DFT results

Formula  System  Theory  Centre-to-ligand Ge–I distance [Å]  Minimum I-Ge-I angle [deg]  θ_max(I–Ge–I) [deg]
gaseous GeI4  name: germanium tetraiodide  ωB97X-D3(BJ)  2.467  109  110